Simulation summary

Within a learned potential, Reuss's bound at 300 K, on a structure that the potential relaxed and DFT didn't, Ag₂MgPd₄Pr₂ (C2/m) is found to have a MLFF Reuss bound on the bulk modulus at T = 300 K of 89.7 GPa.

Within r2SCAN meta-GGA, BaNa₂Pb (F4̄3m) is found to have an atomic volume of 34.8 Å3/atom.

Within HSE06 hybrid DFT, β-SSn is found to have a calculated smallest direct gap of 1.25 eV, a mass density of 5.10 g/cm3 and an energy above the convex hull of competing phases of 26 meV/atom. When SSn (herzenbergite, Pnma) is measured, the density is 5.22 g/cm³. When SSn (orthorhombic, Pnma) is measured, the smallest direct gap is 1.3 eV (bulk).

YbSnAs (P4/nmm) was studied in r2SCAN meta-GGA, where its formation energy from the elements equals -0.91 eV per atom.